formula	symmetry	case	functional	remark	result
a-Hf2Si2O5N2	-	reaction Hf-O + H2 → Hf-H + H-O of one molecule with one Hf-O bond, for one 2.21 Å Hf–O bond chosen for its low-energy transition state, attacked Hf coordinated by 6 O, leaving O by 3 Hf, Hf–O–Hf angles 99° and 137° to that bond	r²SCAN on r²SCAN+rVV10 geometries	barely checked against measurements; a learned potential made the glass; other bonds change too; probably about 0.2 eV too low, to judge by coupled cluster on molecules; the search is unsure in glasses with a metal; the attacked bond doesn't fully break; a higher saddle may lie on the way	transition-state energy relative to the gas-phase molecule and pristine glass 0.82 eV; activation energy Ea from the lowest-energy pre-reaction state at the bond 0.93 eV
Ru(0001)-(2×2) with 0.25 ML of O in hcp sites	-	surface Ru atom (bonded to O and 9 Ru, and to 2 C and Co of the adsorbate; 1.0 Å below the adsorbate-free surface's top heavy atom; one of 3 alike) beside intact adsorbed Co(CO)3(NO), surface coverage 0.99 nm⁻²	r²SCAN ΔSCF on r²SCAN+rVV10 geometries	its lab check passed, but had no case like this	Ru 3d5/2 binding energy (referenced to the Fermi level, calibrated to one measured line) 280.21 eV; Ru 3d5/2 binding energy shift relative to the substrate peak 0.22 eV; initial-state contribution to the Ru 3d5/2 core-level shift relative to the substrate peak 0.23 eV; final-state contribution to the Ru 3d5/2 core-level shift relative to the substrate peak -0.01 eV
WC	P-6m2	In migration by the vacancy mechanism, on W's site, paired with a vacancy of W	r2SCAN	not checked against measurements; activation energies built on it missed their lab check	migration barrier within the (001) plane 4.13 eV; upper bound on the migration barrier for three-dimensional diffusion 4.22 eV; highest saddle-point energy for solute jumps, relative to the most stable solute–vacancy pair 1.62 eV
gas-phase dissociative electron attachment e⁻ + MoCl4(NCMe) → MoCl3(NCMe)⁻ (rearranged) + Cl	-	NCMe: acetonitrile	PBE0-D3(BJ)//ωB97X-D3(BJ)	not checked against measurements	thermodynamic threshold (T = 0 K) 0.89 eV
precursor complex for gas-phase protolysis, CoCl2 + HN(CH3)2 → Co(N(CH3)2)Cl + HCl	-	spin quartet	ωB97X-D3(BJ)	-	ΔS(298 K, 1 bar) relative to separated reactants -140.6 J/(mol K); sum of Hirshfeld charges on the atoms of the first reactant -0.30 e; net spin population on the first reactant fragment 2.91
HF2⁻ attack on a SiF3-Ge(GeH3)3 cluster representing SiGe with Si–Ge bond rupture in aqueous medium	-	3 extra explicit H2O, [etchant] = 1 M, associative pathway	ωB97M-V/C-PCM//B3LYP-D4	this method missed its lab check; no saddle was found, so a constrained structure stands in for it	G(TS1) − G(separated reactants) for Si–F formation at 25 °C 41.1 kJ mol⁻¹
InGaZnO4 (amorphous, surface OH: 6.9 nm⁻²)	-	band of the O-H stretch of OH bonded to Ga and Ti (one mode per cell) at the reacting site after the step O-H* + TiCl4 → O-TiCl3* + HCl, 1.2 nm² per periodic cell	PBEsol	one small patch, and a learned potential made the glass; the product may have lower forms	average length of the stretching bonds 0.979 Å
N on O's site near the interface of Al2O3 on Al0.25Ga0.75N(0001)	-	2.8 Å into the amorphous Al2O3 from interface 1, the Ga face, (0001), of Al0.25Ga0.75N against Al2O3, at a site bonded to 4 Al	HSE06	one site in one model; the glass itself may hold the carrier; this method missed its lab check	Fermi level position above the Al0.25Ga0.75N VBM where the stable charge state changes between +3 and +2 0.65 eV; thermodynamic transition level (+3/+2), energy below the conduction band edge of Al0.25Ga0.75N 3.07 eV; Et − Ev (+3/+2), a-Al2O3 1.09 eV; thermodynamic transition level (+3/+2), energy below the conduction band minimum of amorphous Al2O3 4.35 eV